Calculated properties

## the reaction O2* → 2 O* on Ru(0001) precovered with 5.9 CH3 per nm², 1.02 nm² cell
rev-vdW-DF2 results
remark: this method missed its lab check on clean surfaces' barriers
reverse reaction barrier with respect to separately adsorbed products: 3.33 eV

## ZrI* dissociation to Zr* + I* on Al-terminated ZrAl3(110) (D0₂₃ structure)
rev-vdW-DF2 results
remark: this method puts whole depositions too far uphill
ΔE_rxn (species adsorbed separately): 0.62 eV

## zinc-blende BN, Cr interstitial defect, neutral, 1e20 defects/cm³
PBEsol (partly with r2SCAN force constants) + T-matrix and Boltzmann transport results
remark: the same calculation in r2SCAN missed its lab check; may not be converged in the phonon mesh; from a small supercell, whose images affect the defect strongly; rough, as a distortion around the defect is nearly unstable
lattice thermal conductivity κL at 200 K: 192 W/m·K
lattice thermal conductivity κL at 400 K: 178 W/m·K
lattice thermal conductivity κL at 600 K: 172 W/m·K

## α-quartz SiO2 in P3221, C atom occupying a Si lattice site next to a Hf atom occupying a Si lattice site, charge +1, spin 1/2, about C1 symmetry, nucleus: O with 1 Si at 1.68 Å, with the most spin
PBEsol on HSE06 geometries results
isotropic hyperfine interaction with the oxygen-17 nucleus: -24.1 MHz
anisotropic ¹⁷O hyperfine coupling constant b (A∥ = a + 2b): -114 MHz
electric quadrupole interaction constant eQV_zz/h of O-17: -12.7 MHz
integrated spin magnetization in the atom's Voronoi volume: 0.781 electrons

## m-HfO2, C atom occupying an O lattice site next to a Mg atom occupying a Hf lattice site, charge -2, on the O site with 3 Hf at 2.04 to 2.14 Å, atom: Mg with 6 O at 2.02 to 2.30 Å, part of the defect
HSE06 ΔSCF on r2SCAN geometries results
remark: such values missed their lab check, which had only other elements; the frozen core may make Mg's shifts 10 to 20% too large
Mg 2p core-level shift with respect to Mg_Hf in the -2 charge state: 0.19 eV

## wurtzite GaN with Mg on 8.33% of the cation sites and Ti on 8.33% of the cation sites, (0001) film at +2% biaxial strain, one quasi-random Ga40Mg4Ti4N48 cell, lowest unconstrained path found for polarization reversal in 48 formula units
HSE06 on r2SCAN+rVV10 geometries results
theoretical energy band gap (at the transition state): 2.87 eV

## Si(100)-(2×1), with one OH and one H on each dimer, and every OH on the same side of the row, C atom (in a molecule with no bond to the surface; bonded to 2 O and C) of intact adsorbed EtCOOH, coverage 0.85 per nm²
HSE06 ΔSCF on r2SCAN+rVV10 geometries results
remark: not checked against measurements; the surface is metastable, as it has a lower form; at best metastable, as a reacted form is lower; less sure, as electrons probably drifted into a level that the hole pulls down
C 1s BE shift relative to the free EtCOOH molecule (C bonded to 2 O and C): -1.48 eV

## NH2NH adsorbed on Mo(321) precovered with 9.0 CO per nm², 1.11 nm² cell
rev-vdW-DF2 results
remark: this method missed its lab check on clean surfaces; the layer rearranges into a higher form than its reference, and a lower one may exist; the layer has a lower arrangement that the search missed; the search may have missed a lower arrangement of the layer
energy of formation from NH3(g) and H2(g): -0.38 eV
ΔE_ads relative to the clean surface (positive = weaker adsorption): -0.04 eV

## hydrogen interstitial (H_i) in amorphous In-W oxide with In:W = 14:1, 156-atom sample no. 4
HSE06 hybrid DFT results
remark: a learned potential made the glass; not checked against measurements; the RPA puts such levels lower in energy
level depth EC − ε(+1/-1) with each charge at its own most stable site (charge -1 limited to the hydride form): -1.17 eV

## amorphous InGaZnO4 (cooled at 3 K/ps), O atom (bonded to 1 In, 1 Ga and 1 Zn; 3.92 Å from the defect) at interstitial H (charge +1; as a hydroxyl; nearest metals Ga at 2.5 Å, In at 2.7 Å, Ga at 2.9 Å, In at 3.1 Å and Zn at 3.1 Å)
r2SCAN meta-GGA results
remark: such values missed their lab check; a learned potential made the glass
C_Q (e²qQ/h) of ¹⁷O: 4.96 MHz
EFG tensor asymmetry: 0.66

## gas-phase dissociative ionization e⁻ + S(OH)(OtBu) → S(OH)⁺ + OtBu + 2 e⁻
CCSD(T)//ωB97X-D3(BJ) results
remark: not checked against measurements
thermochemical threshold Eth(0 K): 12.31 eV

## HfSiO4 in I41/amd, Ni on Hf's site, net spin 2 μB at charge -2 and 1 μB at charge -3
DD-r2SCAN results
remark: such values missed their lab check
relaxation energy in charge state -2, from the equilibrium geometry of charge state -3: 1.07 eV
dimensionless Huang–Rhys coupling constant S for the defect relaxing in charge state -2 from its charge -3 geometry: 24
ħω_eff, charge state q = -2, along the -2/-3 configuration coordinate: 37 meV
relaxation energy in charge state -3, from the equilibrium geometry of charge state -2: 1.18 eV
dimensionless Huang–Rhys coupling constant S for the defect relaxing in charge state -3 from its charge -2 geometry: 35
ħω_eff, charge state q = -3, along the -2/-3 configuration coordinate: 28 meV